* clean TiN(100), surface Ti atom (bonded to 5 N, and to N of the adsorbate; 0.2 Å above the adsorbate-free surface's top heavy atom) beside the adsorbed product of the step SiH3(NiPr2) → SiH3* + NiPr2*, coverage 0.86 × 10¹⁴ cm⁻²: PBEsol ΔSCF on r2SCAN+rVV10 geometries (remark: its lab check passed, but had no case like this; the product may have lower forms) Ti 2p3/2 binding energy shift relative to the substrate peak 0.47 eV
* hydroxylated anatase TiO2(001) slab with 4.7 terminally bound OH per nm² of surface, surface Ti atom (bonded to 6 O; 1.5 Å below the adsorbate-free surface's top heavy atom; one of 2 alike) beside intact adsorbed HfBr4, coverage 0.78 × 10¹⁴ cm⁻²: PBEsol ΔSCF on r2SCAN+rVV10 geometries (remark: its lab check passed, but had no case like this; the real surface's full reconstruction is left out; less sure, as electrons probably drifted into a level that the hole pulls down; less sure for a transition metal in a compound) Ti 2p3/2 binding energy shift relative to the substrate peak -0.35 eV